DFT results

Task: estimate the r2SCAN+rVV10 result for a free-standing (101) film of 5 cation layers cut from tetragonal (P42/nmc) ZrO2 (indexed on a 3.6 × 3.6 × 5.2 Å cell, with 4 × (O replaced by NH) on each face per 45 Å² cell) (remark: not checked against measurements; sensitive to the arrangement of H).
Answer: change from the bulk in the spacing between cation layers 1 and 2 (counted from the face with the higher vacuum level) -2.0 %, change from the bulk in the spacing between cation layers 2 and 3 (counted from the face with the higher vacuum level) 1.3 %, change from the bulk in the spacing between cation layers 3 and 4 (counted from the face with the higher vacuum level) 1.6 % and change from the bulk in the spacing between cation layers 4 and 5 (counted from the face with the higher vacuum level) -2.0 %

Q: What does r2SCAN+rVV10 give for a slab model of the monoclinic Hf0.5Zr0.5O2 (011) surface (P21/c, free-standing, 8 cation layers) (Hf and Zr in alternate planes, with 1 NH3 taken up on each face per 38 Å² cell) (remark: not checked against measurements; sensitive to the arrangement of H)?
A: The change from the bulk in the spacing between cation layers 1 and 2 (counted from the face with the higher vacuum level) is -8.4 %, the change from the bulk in the spacing between cation layers 2 and 3 (counted from the face with the higher vacuum level) is 2.8 %, the change from the bulk in the spacing between cation layers 3 and 4 (counted from the face with the higher vacuum level) is -1.3 %, the change from the bulk in the spacing between cation layers 4 and 5 (counted from the face with the higher vacuum level) is 0.9 %, the change from the bulk in the spacing between cation layers 5 and 6 (counted from the face with the higher vacuum level) is -1.4 % and the change from the bulk in the spacing between cation layers 6 and 7 (counted from the face with the higher vacuum level) is 2.9 %.